Within PET-OMat-S (machine-learned potential), a neutral Se-on-Mo antisite (site 1 of 3) in Mo3SnS6Se2 (P3m1) (36-atom cell, from the pure elements) (remark: doubtful: it includes the strain energy of another functional's geometry) is found to have an E_f of 5.03 eV.

Within MACE-MPA-0 (machine-learned potential), a neutral Mn-on-As antisite in RbMnAs (P4/nmm) (24-atom cell, from the pure elements) is found to have an E_f of 3.49 eV.

A neutral N vacancy in HfZrN2O (I4mm) (25-atom cell, from the pure elements) was studied in DFT-HSE06 (remark: doubtful: it includes the strain energy of another functional's geometry), where its E_f equals 4.31 eV.

Within DFT-PBEsol, a neutral Pt vacancy (10-fold site) in HfPt2NiSi4 (Pm) (32-atom cell, from the pure elements) is found to have an E_f of 1.40 eV.

Within PBEsol+D3(BJ), a neutral In monovacancy (VIn) in InHg2CuSe4 (Cm, monoclinic) (32-atom cell, chemical potentials of the pure elements) (remark: doubtful: it includes the strain energy of another functional's geometry) is found to have an E_f of 3.01 eV.

A neutral Ni monovacancy (VNi) (12-fold site) in Ni9CeSi2 (I41/amd, tetragonal) (24-atom cell, chemical potentials of the pure elements) was studied in SevenNet-0 (machine-learned potential), where its E_f equals 1.17 eV.

Within SevenNet-l3i5 (machine-learned potential), a neutral Ge monovacancy (VGe) in CoGeTe (Pbca, orthorhombic) (24-atom cell, chemical potentials of the pure elements) is found to have an E_f of 1.70 eV.

Within DFT-HSE06, neutral antisite Ag on the Sn sublattice (AgSn) (5-fold site) in BiSn3Ag4Ba2 (P-4m2, tetragonal) (30-atom cell, chemical potentials of the pure elements) (remark: doubtful: it includes the strain energy of another functional's geometry) is found to have an E_f of 0.73 eV.

Neutral antisite Cl on the Zr sublattice (ClZr) in a sheet of zirconium(I) chloride (36-atom cell, Zr-rich growth conditions) was studied in DFT-HSE06 (remark: doubtful: it includes the strain energy of another functional's geometry), where its E_f equals 3.07 eV.

Within DFT-r2SCAN, a neutral Al vacancy (site 1 of 3) in Ca2PdZn3Al4 (P-4m2) (30-atom cell, from the pure elements) is found to have an E_f of 1.78 eV.

Within DFT-PBEsol, a neutral C monovacancy (VC) in Hf6CN5 (R-3, rhombohedral) (48-atom cell, chemical potentials of the pure elements) is found to have an E_f of 1.63 eV.

Neutral antisite P on the As sublattice (PAs) in Mg2CaPAs (P3m1, trigonal) (45-atom cell, chemical potentials of the pure elements) was studied in PET-OMat-S (machine-learned potential), where its E_f equals -0.09 eV.

Within DFT-HSE06, a neutral V vacancy in VPdS2 (P-6m2) (36-atom cell, from the pure elements) (remark: doubtful: it includes the strain energy of another functional's geometry) is found to have an E_f of 4.96 eV.

A neutral Cu vacancy in YbCuSb (P63/mmc) (24-atom cell, from the pure elements) was studied in DFT-HSE06 (remark: doubtful: it includes the strain energy of another functional's geometry), where its E_f equals 0.39 eV.

Within DFT (LDA), a neutral In interstitial in MgZr5In6 (P-1) (24-atom cell, from the pure elements) (remark: doubtful: it includes the strain energy of another functional's geometry) is found to have an E_f of 1.50 eV.

Within PET-OMat-S (machine-learned potential), a neutral Ti monovacancy (VTi) in a sheet of SnTiS3Se (36-atom cell, chemical potentials of the pure elements) is found to have an E_f of 4.29 eV.

Within PET-OMat-S (machine-learned potential), a neutral W-on-Mo antisite (site 2 of 5) in WMo11 (Immm) (24-atom cell, Mo-rich) is found to have an E_f of 0.01 eV.

Neutral antisite Se on the Te sublattice (SeTe) (site 1 of 2) in Hf5S5Se3Te2 (Cm, monoclinic) (30-atom cell, chemical potentials of the pure elements) was studied in r²SCAN+D3(BJ), where its E_f equals -0.91 eV.

A neutral Pt monovacancy (VPt) in ZnPt2Rh (Cmmm, orthorhombic) (32-atom cell, chemical potentials of the pure elements) was studied in r²SCAN+SOC (remark: doubtful: it includes the strain energy of another functional's geometry), where its E_f equals 1.87 eV.

Within DFT-PBEsol, neutral antisite Cu on the Y sublattice (CuY) (14-fold site) in Bi2CuY6 (P31m, trigonal) (27-atom cell, chemical potentials of the pure elements) is found to have an E_f of 0.87 eV.

Neutral antisite Nb on the Cr sublattice (NbCr) in AlCr3Nb2 (R-3m, rhombohedral) (24-atom cell, chemical potentials of the pure elements) was studied in DFT (LDA) (remark: doubtful: it includes the strain energy of another functional's geometry), where its E_f equals 0.25 eV.

Within HSE06+D3(BJ), a neutral S vacancy (site 4 of 7) in W3VS7Se (Pm) (24-atom cell, from the pure elements) (remark: doubtful: it includes the strain energy of another functional's geometry) is found to have an E_f of 4.05 eV.

Within r²SCAN+D4+SOC, neutral antisite S on the Se sublattice (SSe) (site 1 of 2) in Se2S (P21, monoclinic) (48-atom cell, S-rich growth conditions) (remark: doubtful: it includes the strain energy of another functional's geometry) is found to have an E_f of -0.07 eV.

Neutral interstitial In (In_i) in InHBr (C2/m, monoclinic) (36-atom cell, chemical potentials of the pure elements) was studied in DFT-PBEsol, where its E_f equals 1.08 eV.

Within MACE-MPA-0 (machine-learned potential), neutral antisite Ag on the Zn sublattice (AgZn) in AlZn2Ag9 (P4/mmm, tetragonal) (24-atom cell, chemical potentials of the pure elements) is found to have an E_f of 0.12 eV.

Within DFT-HSE06, a neutral Ir vacancy in Mg3IrCu2 (P-3m1) (48-atom cell, from the pure elements) (remark: doubtful: it includes the strain energy of another functional's geometry) is found to have an E_f of 0.94 eV.

A neutral Pt monovacancy (VPt) (6-fold site) in CaCu5-type Pt5Sr (36-atom cell, Sr-rich growth conditions) was studied in DFT-r2SCAN, where its E_f equals 0.30 eV.

Within DFT-PBEsol, neutral interstitial Ag (Ag_i) in Ag4SrGe2 (P2/m, monoclinic) (28-atom cell, chemical potentials of the pure elements) is found to have an E_f of 1.68 eV.

Neutral antisite Zr on the Hf sublattice (ZrHf) in Ti2ZrHfSi8 (Pmm2, orthorhombic) (48-atom cell, chemical potentials of the pure elements) was studied in r²SCAN+SOC (remark: doubtful: it includes the strain energy of another functional's geometry), where its E_f equals -0.28 eV.

Within DFT-PBEsol, a neutral Li monovacancy (VLi) in BaLiP (P-6m2, hexagonal) (54-atom cell, chemical potentials of the pure elements) is found to have an E_f of 1.67 eV.

Neutral antisite Ir on the Rh sublattice (IrRh) in RhIrY2 (P4/mmm, tetragonal) (32-atom cell, chemical potentials of the pure elements) was studied in r²SCAN+SOC, where its E_f equals 0.07 eV.

Neutral antisite Hf on the Rh sublattice (HfRh) in RhTi3Hf2 (R-3m, rhombohedral) (24-atom cell, chemical potentials of the pure elements) was studied in optPBE-vdW (remark: doubtful: it includes the strain energy of another functional's geometry), where its E_f equals 3.83 eV.